Q: What does DFT-HSE06 give for a (001) slab of Ga<sub>2</sub>Se<sub>5</sub> (C2/m, #12) (terminated by half a layer of Se over Se and GaSe, from the bulk band edges)?
A: The ionization potential is 5.9 eV.

Task: estimate the DFT-r2SCAN result for a (110) slab of IS<sub>8</sub>Si<sub>2</sub>Tb<sub>3</sub> (C2/c, #15) (terminated by I over Tb) (remark: 4f levels left out).
Answer: filled surface states above valence top 0.45 eV and tensile surface stress averaged over directions 0.2 N/m

Q: What does r2SCAN+U give for LuNiO<sub>3</sub> (lutetium nickelate) (P2<sub>1</sub>/c, #14)?
A: The nearest neighbours (Ni–O) is 1.89 Å and the nearest neighbours (Lu–O) is 2.18 Å.

Q: What does DFT-HSE06 give for Cl on S's site next to a vacancy of Mo in 2H-MoS2 (P63/mmc)?
A: The binding energy (positive if they attract) (Fermi level at the valence band's top) is 1.52 eV, the binding energy (positive if they attract) (Fermi level at mid-gap) is 2.08 eV and the binding energy (positive if they attract) (between neutral defects) is 2.41 eV.

Task: estimate the r2SCAN+rVV10 result for GaCl (gallium(I) chloride) (C2/m, #12).
Answer: nearest neighbours (Ga–Cl) 2.40 Å

Q: What does DFT-HSE06 give for a (001) slab of AuGeP (C2, #5) (terminated by Ge over Au, from the bulk band edges)?
A: The ionization potential is 4.7 eV.

Q: What does DFT-HSE06 give for the Tb<sub>Zn</sub> defect in Be<sub>3</sub>F<sub>9</sub>RbZn (P-6c2, #188) (remark: 4f levels left out)?
A: The transition level above valence band (+1/-1) is 7.60 eV and the transition level below conduction band (+1/-1) is 1.21 eV.

Q: What does DFT-r2SCAN give for the Li<sub>Ga</sub>-Zn<sub>Ga</sub> associate in beta-gallium sesquioxide?
A: The binding energy (positive if they attract) (Li_Ga(+1) + Zn_Ga(-1) → Li_Ga–Zn_Ga(0)) is 0.67 eV, the binding energy (positive if they attract) (Li_Ga(0) + Zn_Ga(-1) → Li_Ga–Zn_Ga(-1)) is 0.35 eV, the binding energy (positive if they attract) (Li_Ga(-1) + Zn_Ga(-1) → Li_Ga–Zn_Ga(-2)) is -0.09 eV and the binding energy (positive if they attract) (Li_Ga(-2) + Zn_Ga(-1) → Li_Ga–Zn_Ga(-3)) is -0.79 eV.